With r²SCAN+D3(BJ), we obtain for neutral antisite Al on the As sublattice (AlAs) in ordered AlAs0.25Sb0.75 (No. 156) (72-atom cell) (remark: doubtful: the moment doesn't fit the electron count, so bands are partly filled on this k-mesh) a net spin moment of the cell of 1.5 μB and a largest spin moment on one atom of 0.234 μB.
Calculations on the Y5IrZn4 (110) surface (No. 123) (4.9 Å film) with DFT (r2SCAN) yield a mean distance to the nearest neighbour of 2.890 Å, a distance between the film's outermost nuclei of 2.921 Å and a shortest distance between two atoms of 2.748 Å.